Computed values

oxygen vacancy near the a-ZrO$_2$/a-SiO$_2$ interface, at a depth of 0.3 Å in amorphous SiO$_2$ from interface 2, with 1 Si and 2 Zr nearest neighbors | HSE06 (remark: one site in one model; one charge is only metastable; includes a wider rearrangement of the stack; this method missed its lab check; includes rebonding) | vertical level above valence band of amorphous ZrO2 (charge +1 to +2) 0.83 eV | relaxation energy after the vertical transition (charge +1 to +2) 4.44 eV | mass-weighted displacement ΔQ between the charge states (+2/+1) 13.3 amu^½ Å